DFT results

Cu3Cl2Br [Immm] / DFT-PBE / formation energy: -0.20 eV per atom
ordered GeS1.5Se0.5 [P3m1] / PBE+D3(BJ) / formation energy: -0.30 eV per atom
CuCo [P-6m2] / DFT-PBE / formation energy: 0.15 eV per atom
Ni2Fe [Cmcm] / MACE-MPA-0 (machine-learned potential) / formation energy: -0.06 eV per atom
SnNi2Ga2 [P4/mbm] / DFT-PBE / formation energy: -0.14 eV per atom
HoNiAl9 [P63/mmc] / DFT-PBE / formation energy: -0.23 eV per atom
TiPbN2 [P-6m2] / DFT-r2SCAN / formation energy: 0.05 eV per atom
SrGe2Si2 [P-3m1] / PW91 / formation energy: -0.18 eV per atom
SrLa3VO8 [Cmcm] / PBE+U / formation energy: -3.50 eV per atom
GaBAsSb [R3m] / r2SCAN+rVV10 / formation energy: 0.24 eV per atom
ordered Ga0.5Al1.5O3 [R-3], ordered R-3 structure with 12% unlike-atom pairs / DFT-PBEsol / formation energy: -2.85 eV per atom
Y2NAs [P3m1] / DFT (LDA) / formation energy: -1.22 eV per atom
TaW2CN2 [Amm2] / DFT-PBE / formation energy: -0.50 eV per atom
In2AsSb [P-4m2] / SCAN / formation energy: -0.24 eV per atom
Nb2Pb4O9 [P-3m1] / SCAN (remark: doubtful: it includes the strain energy of another functional's geometry) / formation energy: -1.99 eV per atom
ZrAl2SrO6 [P4/mmm] / DFT-PBEsol (remark: doubtful: it includes the strain energy of another functional's geometry) / formation energy: -3.00 eV per atom